Fe3B7O13F [R3c]
functional: r2SCAN+U
Bader partial charge averaged over Fe sites: 1.54 e
Bader partial charge averaged over B sites: 2.44 e
Bader partial charge averaged over O sites: -1.60 e
Bader partial charge averaged over F sites: -0.83 e